{"compound": "bare (100) face of Si with tilted dimers in p(2×2) periodicity", "system": "one impact of a neutral 50 eV Ar atom, incident along the normal, aimed at a point 0.1 Å from the highest Si atom, on a line that passes 0.10 Å from Si at the top and 1.82 Å from Si 1.4 Å below the top, slab at 0 K, depths below the host's highest atom, negative above it", "method": "r²SCAN molecular dynamics", "remark": "one trajectory, not a mean", "nearest-neighbor distance of the projectile at t = 0.8 fs [Å]": 3.78, "nearest-neighbor distance of the projectile at t = 5 fs [Å]": 3.13, "nearest-neighbor distance of the projectile at t = 9.2 fs [Å]": 2.49, "nearest-neighbor distance of the projectile at t = 13.5 fs [Å]": 1.86, "nearest-neighbor distance of the projectile at t = 18.1 fs [Å]": 1.37, "nearest-neighbor distance of the projectile at t = 19.2 fs [Å]": 1.35}